First-principles data

Si(111) fully capped with H on top Si sites, 5.2 nm⁻² of which have been exchanged for F, one impact of a neutral 50 eV Ar atom, straight down the normal, aimed 1.28 Å off the F atom sitting 1.6 Å above the top and 1.25 Å off the Si atom sitting 0.1 Å below the top, slab at 0 K / r2SCAN molecular dynamics (remark: one trajectory, not a mean) / kinetic energy of the remaining atoms at the end of the simulation (565 fs): 7.87 eV / potential-energy increase ΔEp in the final frame, at 565 fs: 19.06 eV / E_diss (damping into the surrounding solid, end of the 565 fs run): 23.06 eV